Relaxed structures from a DFT study of the Sb vacancy at the Sb core of the 30° Shockley partial in AlSb (F-43m)

They can include metastable forms and reference structures, such as a clean host or a free molecule. Learned potentials proposed many of the starting structures, and made any amorphous part.

The defect in the dipole's cell (Al288Sb287, charge +1), relaxed in r2SCAN:
575
Lattice="23.3494 -21.4254 1.0394 22.1577 21.4254 -0.9375 0 0 17.4789" pbc="T T T"
Sb 13.617 10.255 -0.412
Al 16.159 11.132 -0.268
Al 31.299 11.142 -0.31
Sb 18.73 6.687 -0.226
Sb 26.31 6.67 -0.177
Al 21.261 7.566 -0.181
Al 28.826 7.555 -0.231
Sb 21.233 10.239 -0.189
Sb 28.795 10.231 -0.228
Al 23.759 11.124 -0.178
Sb 16.189 13.813 -0.233
Al 26.282 14.69 -0.161
Al 26.384 3.996 -0.123
Sb 23.764 13.801 -0.131
Al 18.728 14.698 -0.149
Sb 18.798 17.374 -0.051
Sb 26.312 17.37 -0.058
Al 21.334 18.282 -0.019
Al 29.271 -3.116 0.244
Al 14.219 -3.174 0.269
Sb 34.468 -3.906 0.413
Al 11.695 -6.847 0.54
Al 34.448 -6.61 0.518
Sb 11.748 -4.179 0.53
Sb 9.147 -7.617 0.671
Al 6.659 -3.162 0.787
Al 37.029 -3.065 0.915
Sb 6.855 -0.474 0.996
Al 4.345 0.477 1.105
Sb 44.909 -0.463 1.186
Al 42.405 0.448 1.246
Sb 4.615 3.146 1.332
Sb 37.2 -0.406 1.377
Al 7.168 4.036 1.374
Sb 7.24 6.707 1.494
Al 37.579 4.078 1.624
Al 12.537 0.306 1.715
Sb 12.337 2.994 1.725
Sb 37.62 6.741 1.665
Al 9.795 7.553 1.674
Al 12.348 11.174 1.749
Sb 35.072 3.257 1.815
Sb 14.877 6.63 1.84
Al 32.585 7.613 1.815
Sb 32.569 10.277 1.848
Al 14.91 3.935 1.905
Sb 30.092 6.677 1.945
Al 17.422 7.537 1.943
Sb 17.419 10.222 1.929
Sb 20.068 3.112 2.045
Al 30.157 3.999 2.006
Sb 22.522 6.669 2.011
Al 25.046 7.552 2.008
Sb 25.012 10.227 2.004
Al 19.955 11.114 1.993
Al 27.532 11.104 1.967
Sb 19.976 13.795 2.038
Sb 27.514 13.781 2.013
Sb 32.743 -0.451 2.118
Sb 27.65 3.106 2.065
Al 22.594 3.996 2.069
Al 22.504 14.69 2.063
Al 25.077 18.281 2.148
Sb 25.297 -0.459 2.204
Al 20.238 0.446 2.223
Al 27.81 0.433 2.172
Sb 22.558 17.369 2.162
Sb 17.729 -0.457 2.258
Sb 20.403 -18.297 2.405
Al 22.92 -17.389 2.367
Sb 22.992 -14.714 2.446
Al 22.994 -6.688 2.438
Sb 22.931 -4.015 2.357
Al 17.898 -3.128 2.381
Al 25.452 -3.128 2.367
Al 17.973 -13.809 2.512
Al 25.517 -13.819 2.453
Sb 17.98 -11.139 2.536
Sb 25.547 -11.143 2.479
Al 28.079 -10.255 2.524
Al 20.496 -10.25 2.482
Sb 20.475 -7.577 2.456
Sb 28.074 -7.579 2.491
Al 15.438 -6.723 2.546
Sb 15.402 -4.048 2.482
Sb 30.567 -4.009 2.471
Al 33.094 -3.075 2.529
Al 30.608 -6.685 2.572
Al 35.058 0.718 2.624
Sb 33.169 -11.177 2.677
Al 12.939 -10.302 2.687
Sb 12.935 -7.635 2.734
Sb 35.72 -7.554 2.735
Al 10.423 -3.756 2.759
Al 7.872 -6.787 2.877
Al 38.27 -6.701 2.98
Sb 7.842 -4.085 2.963
Sb 38.329 -4.022 3.075
Al 40.891 -3.144 3.181
Sb 3.095 -0.461 3.266
Al 0.592 0.461 3.315
Al 7.676 0.624 3.261
Sb 41.157 -0.475 3.412
Al 38.658 0.399 3.514
Sb 8.471 3.126 3.586
Sb 38.802 3.102 3.759
Al 11.102 3.872 3.916
Sb 11.067 6.583 3.883
Al 36.367 7.604 3.872
Al 33.868 4.175 4.011
Sb 33.828 6.816 4.006
Al 13.603 7.535 4.005
Sb 13.608 10.234 3.957
Sb 16.206 3.081 4.132
Sb 18.703 6.652 4.143
Al 28.829 7.555 4.136
Sb 28.791 10.227 4.142
Al 16.149 11.126 4.102
Al 31.304 11.115 4.056
Sb 16.174 13.812 4.139
Sb 31.424 3.105 4.177
Al 18.758 3.975 4.205
Al 26.382 3.991 4.243
Sb 26.314 6.665 4.19
Al 21.239 7.543 4.187
Sb 21.221 10.22 4.179
Al 23.747 11.11 4.193
Sb 23.755 13.789 4.238
Al 18.714 14.694 4.226
Al 26.274 14.675 4.219
Sb 13.609 -0.509 4.264
Al 16.234 0.409 4.311
Al 31.52 0.409 4.327
Sb 23.868 3.105 4.262
Sb 18.773 17.371 4.331
Sb 26.308 17.357 4.308
Sb 21.531 -0.458 4.391
Sb 29.018 -0.461 4.402
Al 24.036 0.436 4.381
Al 21.306 18.279 4.36
Sb 24.164 -18.288 4.549
Al 21.665 -3.128 4.533
Al 19.145 -17.401 4.606
Al 26.695 -17.379 4.563
Sb 26.779 -14.705 4.642
Al 21.73 -13.822 4.638
Sb 24.26 -7.58 4.633
Al 19.217 -6.694 4.644
Sb 19.155 -4.023 4.568
Sb 26.731 -4.022 4.576
Al 14.097 -3.13 4.623
Al 29.257 -3.123 4.621
Sb 19.213 -14.721 4.681
Al 29.315 -13.815 4.708
Sb 21.751 -11.145 4.665
Sb 29.36 -11.135 4.723
Al 16.724 -10.264 4.734
Al 24.275 -10.254 4.66
Sb 16.707 -7.594 4.717
Al 26.789 -6.695 4.661
Sb 14.217 -11.164 4.842
Al 31.903 -10.249 4.837
Sb 31.92 -7.555 4.781
Sb 34.488 -3.905 4.778
Al 11.639 -6.783 4.927
Al 34.455 -6.611 4.884
Sb 9.124 -7.639 5.048
Sb 11.632 -4.075 5.029
Al 6.663 -3.19 5.221
Al 35.118 0.716 5.239
Al 37.071 -3.098 5.264
Sb 6.84 -0.506 5.452
Al 4.326 0.474 5.467
Sb 44.83 -0.463 5.581
Sb 37.435 -0.473 5.726
Al 42.328 0.448 5.652
Sb 4.612 3.139 5.706
Al 7.164 4.026 5.789
Sb 7.239 6.701 5.856
Al 37.605 4.08 5.965
Sb 37.627 6.743 6.038
Al 9.798 7.538 6.041
Sb 35.115 3.234 6.14
Al 12.346 11.17 6.117
Sb 12.389 3.023 6.188
Sb 14.89 6.654 6.221
Al 32.578 7.619 6.22
Sb 32.565 10.278 6.235
Al 14.934 3.971 6.299
Al 30.146 4.002 6.344
Sb 30.085 6.678 6.315
Al 17.432 7.549 6.315
Sb 17.423 10.229 6.295
Al 27.522 11.092 6.339
Sb 20.059 3.105 6.405
Sb 27.641 3.105 6.434
Al 22.587 3.987 6.432
Sb 22.517 6.66 6.376
Al 25.04 7.542 6.373
Sb 25.004 10.216 6.373
Al 19.958 11.115 6.362
Sb 19.978 13.793 6.404
Sb 27.506 13.764 6.39
Al 22.504 14.688 6.432
Sb 17.663 -0.46 6.48
Sb 32.96 -0.392 6.47
Al 20.191 0.434 6.512
Sb 22.558 17.366 6.525
Al 25.074 18.278 6.519
Sb 25.268 -0.464 6.593
Al 27.769 0.432 6.573
Al 22.903 -17.386 6.743
Sb 22.926 -4.018 6.734
Al 17.867 -3.122 6.726
Al 25.446 -3.132 6.741
Al 12.605 0.376 6.653
Sb 20.384 -18.298 6.779
Sb 22.985 -14.711 6.817
Al 25.51 -13.811 6.827
Sb 25.548 -11.136 6.848
Sb 20.472 -7.577 6.834
Al 22.991 -6.69 6.812
Sb 15.368 -4.034 6.803
Sb 30.592 -3.988 6.835
Al 17.978 -13.807 6.881
Sb 17.98 -11.136 6.912
Al 20.496 -10.25 6.856
Al 28.081 -10.246 6.897
Sb 28.084 -7.568 6.86
Al 15.43 -6.711 6.893
Al 30.621 -6.67 6.939
Al 33.125 -3.041 6.886
Sb 33.17 -11.189 7.039
Al 12.94 -10.32 7.035
Sb 12.941 -7.66 7.057
Sb 35.715 -7.557 7.106
Al 7.857 -6.794 7.258
Al 10.335 -3.291 7.275
Al 38.262 -6.699 7.361
Sb 7.842 -4.131 7.374
Sb 38.31 -4.017 7.473
Al 40.87 -3.135 7.566
Sb 3.076 -0.462 7.622
Al 0.589 0.464 7.662
Al 7.977 0.512 7.681
Sb 10.337 -0.662 7.806
Sb 41.067 -0.458 7.838
Al 38.558 0.474 7.975
Sb 8.454 3.135 7.977
Sb 38.785 3.149 8.146
Al 36.363 7.611 8.245
Al 11.06 3.931 8.299
Sb 11.066 6.627 8.266
Sb 13.614 10.251 8.327
Al 33.867 4.054 8.356
Sb 33.852 6.727 8.367
Al 13.606 7.558 8.38
Al 31.291 11.129 8.43
Sb 16.268 3.109 8.508
Sb 31.39 3.133 8.537
Sb 18.726 6.68 8.513
Al 28.821 7.546 8.508
Sb 21.228 10.233 8.55
Sb 28.788 10.219 8.512
Al 16.157 11.13 8.471
Sb 16.187 13.811 8.506
Al 31.608 0.471 8.614
Sb 23.86 3.102 8.63
Al 18.794 4.008 8.575
Al 26.378 3.99 8.614
Sb 26.304 6.663 8.56
Al 21.257 7.558 8.557
Al 23.753 11.117 8.563
Sb 23.754 13.793 8.61
Al 18.726 14.696 8.593
Al 26.27 14.682 8.588
Sb 14.09 -0.498 8.74
Sb 21.452 -0.454 8.738
Sb 29.099 -0.451 8.736
Al 16.549 0.448 8.713
Al 23.974 0.43 8.746
Sb 18.794 17.373 8.692
Sb 26.295 17.358 8.683
Al 21.33 18.281 8.732
Sb 24.161 -18.286 8.914
Al 26.691 -17.374 8.936
Sb 19.124 -4.012 8.926
Sb 26.743 -4.013 8.942
Al 21.639 -3.122 8.897
Al 19.144 -17.395 8.986
Sb 26.779 -14.702 9.008
Al 21.73 -13.82 9.013
Sb 21.756 -11.144 9.036
Al 24.278 -10.252 9.032
Sb 24.268 -7.577 9.002
Al 19.195 -6.687 9.012
Al 26.795 -6.687 9.029
Al 14.14 -3.17 9.009
Al 29.272 -3.116 8.983
Sb 19.213 -14.718 9.053
Al 29.319 -13.822 9.079
Sb 29.36 -11.14 9.091
Al 16.708 -10.255 9.102
Sb 16.68 -7.58 9.084
Sb 31.916 -7.56 9.149
Sb 14.193 -11.142 9.226
Al 31.903 -10.256 9.201
Sb 34.469 -3.908 9.152
Al 11.681 -6.871 9.273
Al 34.449 -6.612 9.256
Sb 11.715 -4.239 9.297
Sb 9.135 -7.639 9.415
Al 6.633 -3.151 9.575
Al 37.031 -3.065 9.655
Sb 6.687 -0.461 9.774
Al 4.242 0.496 9.848
Sb 44.896 -0.464 9.957
Al 42.396 0.446 10
Sb 37.204 -0.406 10.119
Sb 4.604 3.153 10.077
Al 7.169 4.031 10.157
Sb 7.237 6.706 10.237
Al 37.579 4.078 10.368
Sb 37.62 6.741 10.412
Al 9.792 7.558 10.42
Sb 12.443 3.084 10.524
Al 12.348 11.178 10.488
Sb 35.072 3.258 10.557
Sb 14.915 6.689 10.587
Al 32.585 7.618 10.556
Sb 32.568 10.281 10.591
Sb 10.44 -0.658 10.738
Al 14.973 4.013 10.658
Al 30.156 4 10.745
Sb 22.526 6.671 10.749
Sb 30.092 6.678 10.685
Al 17.453 7.573 10.685
Al 25.048 7.554 10.747
Sb 17.435 10.249 10.669
Sb 25.015 10.228 10.743
Al 19.969 11.131 10.734
Al 27.533 11.112 10.706
Sb 20.075 3.115 10.781
Sb 27.648 3.107 10.803
Al 22.598 3.998 10.806
Sb 19.986 13.808 10.78
Sb 27.527 13.785 10.751
Al 22.513 14.699 10.807
Sb 25.29 -0.457 10.927
Sb 32.745 -0.451 10.857
Al 20.233 0.446 10.937
Al 27.804 0.434 10.904
Al 12.833 0.453 10.879
Sb 22.571 17.376 10.908
Al 25.093 18.288 10.899
Sb 17.725 -0.45 10.96
Sb 20.396 -18.298 11.148
Al 22.911 -17.386 11.114
Sb 22.926 -4.013 11.089
Al 17.879 -3.121 11.115
Al 25.448 -3.126 11.102
Sb 22.989 -14.712 11.188
Al 25.514 -13.816 11.2
Sb 25.547 -11.141 11.22
Al 20.495 -10.248 11.221
Sb 20.472 -7.575 11.192
Sb 28.074 -7.576 11.23
Al 22.992 -6.686 11.175
Sb 15.379 -4.033 11.209
Sb 30.567 -4.008 11.209
Al 17.973 -13.808 11.251
Sb 17.979 -11.137 11.272
Al 28.078 -10.252 11.265
Al 15.421 -6.707 11.28
Al 30.608 -6.685 11.309
Al 33.094 -3.075 11.268
Sb 33.169 -11.173 11.414
Al 12.932 -10.278 11.438
Al 10.412 -3.262 11.408
Al 35.06 0.718 11.364
Sb 12.917 -7.608 11.488
Sb 35.721 -7.551 11.474
Al 7.876 -6.753 11.613
Al 38.271 -6.699 11.72
Sb 7.902 -4.088 11.69
Sb 38.33 -4.021 11.816
Al 8.189 0.465 11.812
Al 40.892 -3.143 11.925
Sb 3.109 -0.457 12.05
Al 0.608 0.46 12.083
Sb 41.158 -0.475 12.168
Al 38.658 0.398 12.262
Sb 8.509 3.099 12.31
Sb 38.803 3.1 12.502
Al 11.091 3.929 12.649
Sb 11.08 6.63 12.629
Al 36.363 7.615 12.615
Sb 33.827 6.819 12.747
Al 13.616 7.565 12.748
Sb 13.618 10.257 12.698
Al 33.867 4.178 12.751
Al 16.158 11.143 12.843
Al 31.312 11.147 12.796
Sb 16.266 3.124 12.88
Sb 31.423 3.107 12.917
Al 18.8 4.009 12.949
Sb 18.731 6.683 12.884
Sb 26.32 6.674 12.929
Al 21.262 7.565 12.928
Al 28.834 7.569 12.875
Sb 21.239 10.241 12.919
Sb 28.802 10.245 12.88
Al 23.765 11.13 12.932
Sb 16.181 13.825 12.881
Sb 23.873 3.111 13.001
Al 26.386 3.999 12.983
Sb 23.781 13.808 12.978
Al 18.722 14.702 12.967
Al 26.302 14.704 12.953
Sb 26.371 17.385 13.045
Sb 21.541 -0.453 13.109
Sb 29.012 -0.46 13.137
Al 24.044 0.44 13.109
Al 31.515 0.41 13.064
Al 16.43 0.461 13.119
Sb 18.783 17.378 13.074
Al 21.319 18.284 13.104
Sb 13.912 -0.464 13.169
Sb 24.165 -18.286 13.29
Al 19.144 -17.4 13.349
Al 26.696 -17.377 13.307
Sb 19.155 -4.02 13.295
Sb 26.728 -4.019 13.312
Al 21.665 -3.123 13.267
Sb 19.214 -14.72 13.42
Sb 26.78 -14.703 13.386
Al 21.73 -13.821 13.381
Al 29.317 -13.809 13.448
Sb 21.751 -11.144 13.404
Al 24.274 -10.252 13.401
Sb 16.703 -7.593 13.444
Sb 24.259 -7.577 13.371
Al 19.213 -6.692 13.379
Al 26.788 -6.692 13.4
Al 14.104 -3.13 13.379
Al 29.256 -3.122 13.358
Sb 29.36 -11.13 13.462
Al 16.723 -10.261 13.469
Sb 31.919 -7.549 13.519
Sb 34.487 -3.904 13.517
Sb 14.211 -11.15 13.587
Al 31.901 -10.241 13.572
Al 34.455 -6.608 13.623
Al 11.624 -6.648 13.654
Sb 11.589 -3.938 13.705
Sb 9.141 -7.604 13.781
Al 6.737 -3.133 13.921
Al 37.069 -3.098 14.004
Al 35.114 0.717 13.979
Sb 7.071 -0.461 14.094
Al 4.518 0.457 14.176
Sb 44.849 -0.461 14.344
Al 42.342 0.449 14.405
Sb 4.645 3.135 14.428
Sb 37.428 -0.473 14.469
Al 7.191 4.022 14.481
Sb 7.251 6.7 14.586
Al 37.604 4.081 14.704
Sb 37.628 6.743 14.774
Al 9.796 7.57 14.772
Sb 12.416 3.066 14.903
Sb 35.114 3.234 14.879
Al 12.349 11.181 14.858
Al 14.953 3.997 15.027
Sb 14.909 6.677 14.959
Al 32.579 7.63 14.959
Sb 17.435 10.245 15.035
Sb 32.566 10.292 14.972
Al 30.147 4.007 15.083
Sb 22.533 6.678 15.119
Sb 30.088 6.685 15.054
Al 17.447 7.568 15.053
Al 25.055 7.562 15.114
Sb 25.025 10.239 15.113
Al 19.97 11.129 15.1
Al 27.543 11.127 15.077
Sb 19.992 13.806 15.144
Sb 27.546 13.806 15.126
Sb 32.954 -0.392 15.208
Sb 20.083 3.119 15.153
Sb 27.642 3.108 15.174
Al 22.605 4.004 15.177
Al 22.52 14.701 15.168
Al 25.112 18.29 15.24
Sb 17.79 -0.457 15.262
Sb 25.265 -0.46 15.332
Al 20.283 0.45 15.272
Al 27.768 0.435 15.312
Sb 22.587 17.379 15.263
Al 12.686 0.424 15.382
Sb 20.388 -18.296 15.521
Al 22.909 -17.388 15.484
Sb 15.398 -4.059 15.534
Sb 22.926 -4.015 15.47
Al 17.894 -3.127 15.469
Al 25.447 -3.128 15.479
Sb 22.988 -14.712 15.559
Al 17.978 -13.805 15.619
Al 25.513 -13.811 15.568
Sb 17.981 -11.135 15.648
Sb 25.549 -11.135 15.589
Al 20.496 -10.248 15.594
Al 28.081 -10.245 15.636
Sb 20.471 -7.575 15.57
Sb 28.083 -7.566 15.599
Al 15.441 -6.726 15.632
Al 22.991 -6.687 15.55
Sb 30.59 -3.986 15.574
Al 33.123 -3.041 15.625
Al 30.619 -6.668 15.678
Sb 33.17 -11.165 15.779
Al 12.931 -10.278 15.771
Sb 12.924 -7.606 15.772
Sb 35.717 -7.548 15.847
Al 7.9 -6.723 15.988
Al 10.421 -3.063 16.017
Al 38.265 -6.694 16.102
Sb 7.942 -4.046 16.089
Sb 38.311 -4.014 16.213
Al 40.871 -3.133 16.305
Sb 3.193 -0.452 16.33
Al 0.671 0.458 16.398
Al 8.24 0.483 16.387
Sb 41.062 -0.457 16.577
Al 38.555 0.475 16.714
Sb 8.463 3.144 16.685
Sb 10.647 -0.511 16.873
Sb 38.786 3.149 16.883
Al 11.039 3.967 16.987
Sb 11.068 6.654 16.99
Al 36.362 7.613 16.976
Al 33.866 4.054 17.094
Sb 33.852 6.728 17.103
Al 13.608 7.563 17.113
Sb 16.274 3.115 17.243
Sb 31.389 3.134 17.275
Al 18.799 4.018 17.317
Sb 14.243 -0.52 17.387
Al 31.605 0.471 17.354
Sb 23.868 3.106 17.376
Sb 21.482 -0.452 17.511
Sb 29.096 -0.45 17.476
Al 23.997 0.434 17.502
Al 16.664 0.473 17.471
Sb 24.182 -18.289 17.649
Al 21.652 -3.122 17.642
Al 19.145 -17.394 17.725
Al 26.713 -17.386 17.653
Sb 26.788 -14.71 17.745
Sb 24.267 -7.575 17.741
Sb 19.14 -4.018 17.671
Sb 26.742 -4.012 17.681
Sb 19.213 -14.716 17.792
Al 21.73 -13.82 17.751
Al 29.326 -13.825 17.805
Sb 21.756 -11.143 17.774
Sb 29.362 -11.143 17.829
Al 16.713 -10.262 17.842
Al 24.278 -10.25 17.771
Sb 16.689 -7.59 17.824
Al 19.203 -6.692 17.753
Al 26.795 -6.687 17.769
Sb 14.193 -11.139 17.947
Al 31.902 -10.251 17.944
Sb 31.915 -7.556 17.891
